First-principles data

r2SCAN meta-GGA run on interstitial Zn atom in porous organosilicate glass (SiCOH) with two methyls per three Si atoms, averaged over cells with only the lowest-energy site of each counted (remark: not checked against measurements; the glass is a bond-switching model) finished: (+1/+2) CTL above the VBM = 1.95 eV, (0/+1) CTL above the VBM = 2.04 eV
rev-vdW-DF2 run on surface reaction Al(CH₃)₂(ads) + NiCl₂(ads) → Al(CH₃)₂Cl(ads) + NiCl(ads) on Al/Ni-terminated NiAl(110) (remark: this method missed its lab check; the saddle is only one stage's, and another may be higher; DFT didn't follow the whole path) finished: activation energy E_a (reference: reactants adsorbed separately) = 0.33 eV
ωB97M-V//r²SCAN+rVV10 run on methyl-functionalized amorphous SiO₂ (model of SiOCH) with 2.8 Si-CH₃/nm² and 1.4 OH/nm², reaction O-[C6H15Si]* + Ru(EtCp)2 → O-Ru(EtCp)* + [C6H15Si]EtCp (Ru(EtCp)2 = bis(ethylcyclopentadienyl)ruthenium) at a full inhibitor layer of (tert-butyl)(dimethylamino)dimethylsilane (bound by SiMe2(tBu)(NMe2) + H* → SiC6H15* + C2H7N; 0.7 per nm²), 1.45 nm² surface unit cell (remark: not checked against measurements; a structure isn't fully relaxed; from a constrained structure, not a true saddle; one patch of a glass that a learned potential made; the slab may have a lower form) finished: transition-state energy referenced to the reactants at infinite separation = 2.46 eV, ΔE‡ (from the adsorbed state) = 3.39 eV
DD-PBE0 on HSE06 geometries run on elemental silicon-I, rhenium on a lattice site (ReSi), charge 0, spin 1/2, about D2d symmetry, nucleus: Si with 4 Si at 2.35 to 2.36 Å, 4.52 Å from the atom with the most spin, mean of 4 alike (remark: a mean over unlike nuclei or directions; the isotropic part lacks core polarization) finished: isotropic hyperfine interaction with the ²⁹Si nucleus = 1.10 MHz, b(²⁹Si) (A∥ = a + 2b) = -0.17 MHz
r2SCAN meta-GGA run on a-InGaZnO₄ (cooling rate 3 K/ps), O atom (bonded to 1 In, 1 Ga and 1 Zn; 2.74 Å from the defect) at an O vacancy (charge 0; the missing O was bonded to 1 In, 1 Ga and 2 Zn; nearest metals Ga at 1.6 Å, Zn at 1.9 Å, Zn at 2.5 Å, In at 2.5 Å and Ga at 3.5 Å) (remark: such values missed their lab check; a learned potential made the glass) finished: C_Q (e²qQ/h) of ¹⁷O = 6.00 MHz, η (EFG) = 0.22
CCSD(T)//ωB97X-D3(BJ) run on the gas-phase dissociative electron attachment e⁻ + CF3CHFCHF2 → CF3CHFCHF⁻ (rearranged) + F, parent molecule: 1,1,1,2,3,3-hexafluoropropane (remark: not checked against measurements) finished: thermochemical threshold at 0 K = 2.25 eV
r2SCAN meta-GGA run on non-crystalline In-Zn oxide of metal composition In:Zn = 1:5, Zn atom (bonded to 4 O; 3.02 Å from the defect) at interstitial H (charge -1; as H on metal; nearest metals Zn at 1.6 Å, Zn at 1.9 Å, Zn at 2.4 Å, Zn at 2.4 Å and Zn at 2.9 Å) (remark: not checked against measurements; a learned potential made the glass; usually not the lowest form at this charge; without the cell's charged background, about 0.2 eV higher per unit of positive charge; with the core hole its sign may differ) finished: Zn 1s binding energy shift in the initial-state approximation, relative to the Zn mean in the pristine film = -0.26 eV, Zn 1s binding energy shift in the initial-state approximation, relative to the same atom without the defect = -0.01 eV
rev-vdW-DF2//r²SCAN+rVV10 run on hydroxylated monoclinic HfO₂(001) with a bridging OH coverage of 7.6 per nm², in which 0.9 OH per nm² have been replaced by Br, surface unit cell of 1.05 nm² finished: vacuum potential energy step change from the unmodified surface, relative to the deep-slab potential = 0.23 eV